Formula, Space group, Theory, Remark, Result
tetragonal Sc₂In₂N₃, P4/mmm, r2SCAN, -, cell volume per atom 14.3 Å^3/atom
orthorhombic Ag₅Au₃Si₂, Pmma, r2SCAN, -, cell volume per atom 18.0 Å^3/atom
monoclinic PdIn₂GeTe₅, P2₁, r2SCAN+rVV10, -, cell volume per atom 30.9 Å^3/atom
tetragonal CeTiGe₂, I4₁/amd, r2SCAN, -, theoretical electronic band gap 0.00 eV
orthorhombic KMn₂F₇, Cmce, r2SCAN+U, -, cell volume per atom 12.5 Å^3/atom
trigonal HoTi₃Sn, P3̄, r2SCAN, -, cell volume per atom 24.3 Å^3/atom
hexagonal Sc₅C₂, P6₃/mmc, r2SCAN, the magnetic order is undecided, "largest atomic magnetic moment 0.42 μB; net magnetization 0.06 T; absolute value of the spin polarization at EF 12 %; lowest energy among non-FM spin configurations, referenced to FM 0.0 meV per magnetic atom"
GaHfTaN4, P41, r2SCAN, -, density 9.53 g/cm³; E_coh per atom 6.38 eV/atom